Calculated properties

r2SCAN+rVV10 gives the band of the antisymmetric Si-O stretch of OH bonded to Si (mixed with the bend of OH bonded to Si; one mode per cell) at the reacting site before the step O-H* + HfCl4 → O-HfCl3* + HCl on a-SiO2 with 4.1 surface OH sites per nm² (1.5 nm² surface cell) (remark: such values missed their lab check in r2SCAN+rVV10; one small patch, and a learned potential made the glass) a harmonic vibrational frequency of 1034 1/cm.